Computed values

DFT-HSE06 run on periclase (MgO), nearest-neighbor F(O)–B(Mg) pair, charge -1, spin 1/2, about Cs symmetry, nucleus: Mg with 5 O at 2.02 to 2.42 Å and 1 B at 2.25 Å, 2.25 Å from the atom with the most spin (remark: the isotropic part lacks core polarization) finished: isotropic ²⁵Mg hyperfine coupling a = -49.7 MHz, axial ²⁵Mg hyperfine coupling b (A∥ = a + 2b) = -2.38 MHz